Calculated properties

With r²SCAN, we obtain for an ordered alloy with Al substituting for 1 of 16 Ge atoms in Ge (Fd3̄m) (neutral Ge₁₅Al supercell, space group F4̄3m, uniaxial tension along [111], all other stress components relaxed) a lateral strain normal to both the tensile axis and [11̄0] at 15% elongation of -1.8 %, a lateral strain normal to both the tensile axis and [11̄0] at 17.5% elongation of -1.8 %, a lateral strain normal to both the tensile axis and [11̄0] at 18.6% elongation of -2.0 %, a lateral strain normal to both the tensile axis and [11̄0] at 20% elongation of -2.0 % and a lateral strain normal to both the tensile axis and [11̄0] at 22.5% elongation of -2.4 %.